First-principles data

We ran HSE12s on an As_Rh^{0} center (12-fold site) in hexagonal Rh6SrAs4 (P-6m2) (33-atom cell) and found that its density of states within about 0.4 eV of the Fermi level is 0.369 states/eV per atom.
We ran hybrid DFT (HSE06) on Mo3RuCo2Si3 (P3m1) and found that its calculated band gap is 0.00 eV.
We ran TM on the (10-11) surface of CaSnO3 (R-3) (4.5 Å film) (remark: doubtful: it includes the strain energy of another functional's geometry) and found that its surface energy is 1.06 J/m2.
We ran PET-MAD-S 1.6 (machine-learned potential) on orthorhombic Mo3TaTi (Fmm2) and found that its lowest optical phonon at the zone centre (negative if imaginary) is 67.64 cm⁻¹.